[DFT (LDA)] LaO6RbRu2 (P4/mmm, tetragonal), keeping the KLaRu2O6 lattice: magnetic moment = 0.0 μB per atom
[DFT (r2SCAN)] CrCu2GeO5 (P4/nmm, tetragonal): magnetic moment = 0.2 μB per atom
[rSCAN] Ru3Co (Pmm2): magnetic moment = 0.2 μB per atom
[DFT (LDA)] CdCuAl4O8 (F-43m), +2% biaxial strain in the (001) plane: magnetic moment = 0.1 μB per atom
[r2SCAN0] Cr3LiO8 (Pnnm, orthorhombic), uniaxial strain ∥ [001]: +2%, transverse dimensions constant (remark: not the ground state): magnetic moment = 0.2 μB per atom
[DFT (PBEsol)] L12 MnNi3 (Pm-3m), +0.5% biaxial strain in the (111) plane: magnetic moment = 1.1 μB per atom; vs lab value: unstrained MnNi3 (Cu3Au type, Pm-3m): saturation moment per atom = 1.1 μB (0 K, ordered)
[DFT (PBE)] Cr4Ni3PtZn4 (Amm2, orthorhombic): magnetic moment = 0.0 μB per atom
[DFT (PBE)] FeNi (Pm-3m, cubic): magnetic moment = 1.8 μB per atom; vs lab value: Fe0.5Ni0.5 (alloy, Fm-3m): saturation moment per atom = 1.56 μB (single crystal, 300 K, disordered, volume magnetization)